First-principles data

HSE06 (relaxed in HSE06) run on hydrogen interstitial defect in a-In-Ga-O, In/Ga = 1/1, Δμ = 0 relative to ½H₂, E_F = CBM, sample 1 with 180 atoms (remark: a learned potential made the glass; the activation energy is too high, to judge by measurements; the highest saddle's energy is only estimated) finished: lowest formation energy plus long-range migration barrier (charge +1) = 0.31 eV
r2SCAN+rVV10 run on magnesium-doped ZrO₂ in the polar Pca2_1 phase, Mg on 3.12% of cation sites with compensating V_O on 1.56% of O sites, (001) layer biaxially strained by -1%, one Zr₃₁MgO₆₃ quasirandom cell, no configurational averaging finished: density = 5.992 g/cm³, effective polar phonon frequency = 312 cm-1
rev-vdW-DF2 run on the reaction OSiO* → SiO* + O* on Ni/Si-terminated NiSi(111) (remark: not checked against measurements) finished: reaction energy (each species adsorbed separately) = -0.22 eV
transition-state theory on rev-vdW-DF2//r2SCAN+rVV10 run on otherwise H-covered Si(001)-2×1, reaction SiH3CH3(g) → SiH3* + CH3* (dissociative adsorption; SiH3 goes to the Ge atom and CH3 to the Si atom) at the two atoms of one dimer (bare Si and bare Ge), 2.36 nm² cell (remark: r2SCAN+rVV10 missed its lab check on barriers) finished: log10 of the rate constant of crossing the barrier in s⁻¹ (from the adsorbed state, 800 °C) = 5.6, log10 of the rate constant of crossing the barrier in s⁻¹ (from the adsorbed state, 1000 °C) = 6.6
r2SCAN on r2SCAN+rVV10 geometries run on a free-standing (-101) film of 8 cation layers cut from monoclinic (P21/c) ZrO2, with 3 HCl taken up on each face per 35 Å² cell (remark: not checked against measurements; sensitive to the arrangement of H) finished: magnitude of the difference between its faces' vacuum levels = 0.01 eV
HSE06 run on monoclinic gallia, N-C pair (N_O–C_O), charge 0, spin 1/2, on the O site with 3 Ga at a mean 1.87 Å and the O site with 3 Ga at a mean 1.87 Å, about Cs symmetry, nucleus: O with 3 Ga at 1.84 to 1.96 Å, 3.11 Å from the atom with the most spin, mean of 2 alike (remark: this charge is never the stable one) finished: isotropic ¹⁷O hyperfine coupling a = -17.0 MHz, axial ¹⁷O hyperfine coupling b (A∥ = a + 2b) = -5.21 MHz, quadrupole coupling eQVzz/h of ¹⁷O = 6.91 MHz, field-gradient asymmetry η = 0.03, net spin on the atom (in its Voronoi cell) = 0.031 electrons, net s spin on the atom (in its PAW sphere) = 0.002 electrons
r2SCAN+rVV10 run on non-crystalline Al₂O₃ with 7.2 surface OH groups per square nanometer, reaction Mo(MeCp)(CO)2(NO) → Mo(MeCp)(CO)(NO)* + CO (Mo(MeCp)(CO)2(NO) = dicarbonyl(methylcyclopentadienyl)(nitrosyl)molybdenum) at a full inhibitor layer of bis(dimethylamino)dimethylsilane (bound by SiMe2(NMe2)2 + H* → SiC4H12N* + C2H7N; 1.8 per nm²), lateral cell area: 1.11 nm² (remark: an unconfirmed saddle; one patch of a glass that a learned potential made; the slab has a lower form) finished: reacting Mo-O distance at the transition state = 2.24 Å, reacting Mo-C distance at the transition state = 2.56 Å
r2SCAN run on Si substituting for Ti in amorphous Ti₄₇N₃₃O₂₀, mean value over the sites sampled (remark: not checked against measurements; a learned potential made the glass) finished: substitution energy (against bulk Si and bulk Ti) = 3.24 eV
r2SCAN run on interstitial F at the (101) twin boundary in C54 TiSi₂, areal solute density 1/0.80 nm⁻², indices referred to a cell with a < b < c (remark: not checked against measurements) finished: segregation energy from an interstitial site in bulk TiSi2 (negative if bound) (most stable site) = -0.33 eV
ωB97M-V/C-PCM//B3LYP-D4 run on the aqueous cleavage of the Al-N bond of Al(OH)2(H2O)-NHAl(OH)2(H2O) (a cluster model of AlN) by HF2⁻ with NH4⁺, 3 further explicit waters, etchant at 1 mol/L, its parts already together, a path on which the metal first binds the new group (remark: this method missed its lab check; the change with temperature is unreliable; the metal has fewer neighbors than in many solids, so may react far more easily than its film; the metal may hold too few waters; ωB97M-V's barriers on metals are below measured ones; forms with a further bridge, which can be much lower, were left out) finished: log10 of the Eyring rate per bond in s⁻¹ (80 °C, 1 mol/L of preassociated etchant) = 7.5
optB88-vdW//rev-vdW-DF2 run on MoOF₂* dissociation to MoF₂* + O* at the (111) surface of molybdenum (remark: this method puts whole depositions too far uphill) finished: reaction energy (each species adsorbed separately) = 0.15 eV
rev-vdW-DF2 run on CH3N(C)CH2CN(CH)CH3 adsorbed on Ni(111) finished: shortest bond from adsorbate C to surface Ni = 1.80 Å, shortest bond from adsorbate N to surface Ni = 2.12 Å, longest C-N bond length within the adsorbate = 1.48 Å, C-C bond length within the adsorbate = 1.53 Å
r2SCAN+rVV10 run on non-crystalline SiO₂ carrying 4.1 OH per nm² of surface, C atom (in a molecule with no bond to the surface; bonded to 2 H and 2 C; 1.3 Å below the adsorbate-free surface's top heavy atom) of intact adsorbed BuSH, surface coverage 0.69 nm⁻² (remark: one small patch, and a learned potential made the glass; the surface is metastable, as it has a lower form) finished: bond length C-H = 1.09 Å, bond length C-C = 1.52 Å
B2GP-PLYP-D3(BJ)//ωB97X-D3(BJ) run on gaseous In(allyl)Me, name: (allyl)(methyl)indium (remark: not checked against measurements; a structure keeps a stray imaginary mode) finished: adiabatic electron affinity = 1.63 eV, anion vertical detachment energy = 2.12 eV
r2SCAN+rVV10 run on the 180° domain wall on (010) in polar orthorhombic (Pca21) Hf0.375Zr0.625O2, with the tetragonal pattern kept and the polar layers in register, one random arrangement of 216 sites (remark: not checked against measurements) finished: wall energy = 365 mJ/m², mean barrier for the wall to move one step, held flat (with oxygen staying in its cation tetrahedron) = 32 mJ/m²
HSE06 on r2SCAN geometries run on InGaZnO₄ in the amorphous state, O atom (bonded to 2 In and 1 Zn; 3.31 Å from the defect) at an O vacancy (charge 0; the missing O was bonded to 2 In and 1 Ga; nearest metals In at 1.4 Å, Ga at 1.7 Å, In at 2.2 Å, Ga at 3.7 Å and Ga at 3.7 Å) (remark: such values missed their lab check; a learned potential made the glass) finished: quadrupole coupling C_Q of ¹⁷O = 5.22 MHz
r2SCAN ΔSCF run on elemental silicon, Si-Au pair (Siᵢ–Au_Si), charge -1, atom: Au with 5 Si at 2.29 to 2.58 Å, part of the defect (remark: such values missed their lab check, which had only other elements; the reference defect: the ground state's spin is unsure; one k-point can split like atoms by about 0.3 eV; the frozen core may make Au's shifts too large) finished: initial-state part of the Au 4f shift (relative to Au on Si's site at charge -1) = -0.30 eV
r2SCAN-D4//ωB97X-D3(BJ) run on the gas-phase dissociative ionization e⁻ + Ni(CO)2(NCMe) → Ni(CO)(NCMe)⁺ + CO + 2 e⁻, NCMe: acetonitrile (remark: not checked against measurements; the double hybrid and the other functionals disagree) finished: thermochemical threshold energy at 0 K = 8.45 eV
r2SCAN run on 4H-SiC in P63mc, Nb on Si's site, on the 2a site with 4 C neighbours at a mean 1.88 Å finished: Bader charge of the Nb atom (defect charge +1) = 2.03 e, Bader charge of the Nb atom (defect charge 0) = 1.81 e, Bader charge of the Nb atom (defect charge -1) = 1.59 e
CCSD(T)//ωB97X-D3(BJ) run on electron-induced loss of a singly charged iodine cation from gas-phase CHI leaving neutral CH and 2 free electrons (remark: a ground state's spin is unsure; spin-contaminated) finished: thermochemical threshold energy at 0 K = 12.89 eV
transition-state theory on optB88-vdW//r2SCAN+rVV10 run on Ru (0001), bare, HfCl4 adsorbed on a full inhibitor layer of HCOOH (bound by HCOOH → CHO2* + ½ H2; 7.6 per nm²), less one molecule per cell,, cell footprint 1.57 nm², gas pressure set to 10 Pa (remark: not checked against measurements; the inhibitors move aside, over an unknown barrier; with estimated vibrations) finished: log10 of the equilibrium fractional coverage by the intact molecule, ignoring reactions (250 °C) = 0.0
LAK on r2SCAN geometries run on amorphous oxide of Ga and Zn in the atomic ratio 1:1, O atom (bonded to 1 Ga and 3 Zn at 1.83 to 2.40 Å), pristine structure from quench run 1 (remark: such values missed their lab check; a learned potential made the glass) finished: quadrupole coupling C_Q of ¹⁷O = 3.60 MHz
HSE06 on r2SCAN+rVV10 geometries run on slab model of the orthorhombic Pca21 HfO₂ (010) surface (free-standing, 6 cation layers), polar along c, each face carrying 3 H₂O per 26 Å² surface cell (remark: the same calculation in r2SCAN+rVV10 missed its lab check) finished: surface energy (mean of both faces, relative to the crystal and free H2O at 0 K) = -0.34 J/m2, energy change from the bare film (per H2O taken up, negative if favorable) = -1.243 eV
PBEsol on HSE06 geometries run on HfZrO4 in Pc, Cu on Hf's site, polar orthorhombic phase, Hf and Zr in alternate (001) planes, charge +1, spin 2, about C1 symmetry, nucleus: O with 1 Cu at 1.98 Å, 2 Zr at 2.14 to 2.34 Å and 1 Hf at 2.24 Å, 1.98 Å from the atom with the most spin (remark: this charge is never the stable one; a lower, rearranged state exists; not a gapped ground state in this method) finished: isotropic ¹⁷O hyperfine coupling a = -10.8 MHz, axial ¹⁷O hyperfine coupling b (A∥ = a + 2b) = -6.75 MHz, quadrupole coupling eQVzz/h of ¹⁷O = -3.60 MHz, net spin on the atom (in its Voronoi cell) = 0.171 electrons
ωB97M-V//ωB97X-D3(BJ) run on gaseous AlH(AsH3), name: (arsine)hydridoaluminium (remark: not checked against measurements) finished: anion vertical detachment energy (the anion is rearranged) = 1.30 eV
ωB97X-D3(BJ) run on gaseous C6F6⁺, doublet, cation of: hexafluorobenzene finished: zero-point energy = 1.414 eV
r2SCAN run on a-InGaZnO (In:Ga:Zn = 1:3:6), Ga atom (neighbours O at 1.89, 1.90, 1.92 and 1.92 Å; nearest metal Zn at 2.88 Å; 1.65 Å from the defect) at an O vacancy (charge +1; the missing O was bonded to 1 In, 2 Ga and 1 Zn; nearest metals Ga at 1.7 Å, Zn at 1.9 Å, In at 2.5 Å, Ga at 2.7 Å and Ga at 3.0 Å) (remark: a learned potential made the glass; it may ionize in a larger cell; this form is never the stable one in HSE06) finished: net s spin on the atom (in its PAW sphere) = 0.023 electrons, net p spin on the atom (in its PAW sphere) = 0.017 electrons, net d spin on the atom (in its PAW sphere) = 0.007 electrons
optB88-vdW//rev-vdW-DF2 run on surface reaction PF(ads) → F(ads) + P(ads) on Si-terminated CoSi₂(111) (remark: not checked against measurements) finished: reaction energy (each species adsorbed separately) = -0.74 eV
RPBE on rescaled r2SCAN geometries run on titanium mononitride in Fm-3m, isolated [111] wire in vacuum, 0.79 nm in diameter,, periodic Ti₁₉N₁₉ cell of 38 atoms, current parallel to the wire, at 300 K (remark: not checked against measurements; very sensitive to the Fermi level; the k-mesh may miscount a channel) finished: ballistic conductance = 1.38 G₀, ballistic conductance per cross-sectional area = 0.213 ×10¹⁵ S/m², ratio to the bulk's ballistic conductance per area = 0.165, ratio to the bulk's conductivity (at the same constant relaxation time) = 0.0314, share of the ballistic conductance in the majority spin channel = 97 %
transition-state theory on CCSD(T)//PBE0-D3(BJ) run on gas-phase reaction SiCl3(O2CH) → SiHCl3 + CO2 (remark: not checked against measurements) finished: log10 of the high-pressure rate constant in s⁻¹ (200 °C) = -14.5, log10 of the high-pressure rate constant in s⁻¹ (300 °C) = -9.7, log10 of the high-pressure rate constant in s⁻¹ (400 °C) = -6.3
r2SCAN+rVV10 run on hydroxylated anatase TiO₂(001), with 4.7 terminal OH per nm², after replacing 1.6 OH per nm² by F, reaction OH(surface) + 1/2 F2(g) → F(surface) + 1/2 O2(g) + 1/2 H2(g), lateral cell area of 1.28 nm² (remark: not checked against measurements; a rebuilt layer, which a real surface needn't reach) finished: mean reaction energy (from zero up to this coverage) = -0.76 eV
PBE0-D3(BJ)//ωB97X-D3(BJ) run on gaseous MoCl4Br⁺, singlet, cation of: bromotetrachloromolybdenum finished: electronic energy of the triplet relative to the singlet = 0.55 eV